Calculated properties

formula, symmetry, theory, remark, result
Nb8Mn3Fe5, #221, SevenNet-l3i5 (machine-learned potential), -, energy of mixing from NbMn and NbFe in the Pm-3m structure -19.61 meV/atom; Poisson's ratio (Hill average) 0.411; longitudinal speed of sound in a polycrystal 5.361 km/s; transverse speed of sound in a polycrystal 2.082 km/s; elastic Debye temperature 289.0 K
Nb4MnFe3, #229, HSE06 hybrid DFT, doubtful: it includes the strain energy of another functional's geometry, energy of mixing from NbMn and NbFe in the Pm-3m structure -17.28 meV/atom